1. a-InGaZnO4 obtained at a quenching rate of 3 K ps⁻¹, O atom (neighbours Ga at 1.89 Å (which has 5 O), Ga at 2.04 Å (5 O), Zn at 2.10 Å (4 O), In at 2.23 Å (6 O)), sample 3, generated by quenching, no defect introduced, smeared by 1 eV, energy axis anchored to the peak position measured for ZnO: LAK with a full core hole on r2SCAN geometries (remark: such values missed their lab check; a learned potential made the glass) onset of the O K-edge absorption (where the cross-section reaches 0.25 Mb) 532.40 eV, centroid of the O K-edge absorption (over 528 to 548 eV) 538.64 eV, peak energy of the O K-edge absorption (1st of 2 peaks) 534.0 eV, peak energy of the O K-edge absorption (2nd of 2 peaks) 537.4 eV